DFT results

## RuAl [Pm-3m], K migration by the vacancy mechanism, on Al's site, paired with a vacancy of Al, rich limits set by the pure elements or spontaneous vacancies, ignoring other compounds
PBEsol on r2SCAN geometries results
remark: the same calculation in r2SCAN missed its lab check; a structure wasn't relaxed in its final electronic state; a lower path may be missing; the vacancy wasn't relaxed in its final electronic state; diffusion in real samples may be far faster
activation energy of diffusion with equilibrium vacancies (Ru-rich): 4.48 eV
activation energy of diffusion with equilibrium vacancies (Al-rich): 5.74 eV

## NbAl3 [I4/mmm], vacancy-mediated migration of Na, substitutional on the Al site, paired with an Al vacancy, chemical potentials limited by the elemental phases or spontaneous vacancy formation, competing compounds neglected
r2SCAN results
remark: this method missed its lab check; an upper bound; diffusion in real samples may be far faster
activation energy of diffusion with equilibrium vacancies (Nb-rich): 3.30 eV
activation energy of diffusion with equilibrium vacancies (Al-rich): 3.94 eV

## VN [P-6m2], vacancy-mediated migration of Ir, substitutional on the N site, paired with a N vacancy, chemical potentials limited by the elemental phases or spontaneous vacancy formation, competing compounds neglected
PBEsol on r2SCAN geometries results
remark: the same calculation in r2SCAN missed its lab check; may not be converged with the cell's size; an upper bound; diffusion in real samples may be far faster
activation energy of diffusion with equilibrium vacancies (V-rich): 3.43 eV
activation energy of diffusion with equilibrium vacancies (N-rich): 6.19 eV

## Al3Sc [Pm-3m], Be migration by the vacancy mechanism, on Al's site, paired with a vacancy of Al, rich limits set by the pure elements or spontaneous vacancies, ignoring other compounds
r2SCAN results
remark: this method missed its lab check; diffusion in real samples may be far faster
activation energy of diffusion with equilibrium vacancies (Al-rich): 2.68 eV
activation energy of diffusion with equilibrium vacancies (Sc-rich): 2.02 eV

## RuSi [Pm-3m], Sb migration by the vacancy mechanism, starting from Sb on Ru's site and a vacancy of Ru, whose lowest pair has Sb moved to Si's site, rich limits set by the pure elements or spontaneous vacancies, ignoring other compounds
RPBE on r2SCAN geometries results
remark: the same calculation in r2SCAN missed its lab check; may not be converged with the cell's size; an upper bound; diffusion in real samples may be far faster
activation energy of diffusion with equilibrium vacancies (Ru-rich): 3.44 eV
activation energy of diffusion with equilibrium vacancies (Si-rich): 2.97 eV

## Hf [P63/mmc], vacancy-mediated migration of Bi, on the Hf sublattice, in a pair with one Hf vacancy
PBEsol on r2SCAN geometries results
remark: the same calculation in r2SCAN missed its lab check on differences between solutes
activation energy of diffusion with equilibrium vacancies: 2.90 eV
activation energy of diffusion at a fixed vacancy concentration: 0.54 eV

## Mo3Al [Pm-3n], Nb migration by the vacancy mechanism, on Mo's site, paired with a vacancy of Mo, rich limits set by the pure elements or spontaneous vacancies, ignoring other compounds
PBEsol on r2SCAN geometries results
remark: the same calculation in r2SCAN missed its lab check; an upper bound; diffusion in real samples may be far faster
activation energy of diffusion with equilibrium vacancies (Mo-rich): 6.79 eV
activation energy of diffusion with equilibrium vacancies (Al-rich): 6.48 eV

## W2C [P-31m], vacancy-mediated migration of Mg, substitutional on the W site, paired with a W vacancy, chemical potentials limited by the elemental phases or spontaneous vacancy formation, competing compounds neglected
optB86b-vdW on r2SCAN geometries results
remark: the same calculation in r2SCAN missed its lab check; diffusion in real samples may be far faster
activation energy of diffusion with equilibrium vacancies (W-rich): 4.73 eV
activation energy of diffusion with equilibrium vacancies (C-rich): 4.65 eV